Simulation summary

We ran PBEsol on a 2D slab of Nb2MoWS8 (+1% in-plane biaxial strain) and found that its density of states within about 0.2 eV of the Fermi level is 0.354 states/eV per atom.